compound; symmetry; system; functional; mean atomic volume [A^3/atom]
In5GaS8; I-4; 2 GPa; LDA; 20.8
Ru2Co; P-62m; -; MACE-MPA-0 (machine-learned potential); 12.9